LDA predicts that Ni3Se4O2 [R3] (remark: doubtful: the cell and its end members may not have kept one structure) has a mixing energy relative to NiO2 and NiSe2 in the P-3m1 structure of 219.0 meV atom⁻¹.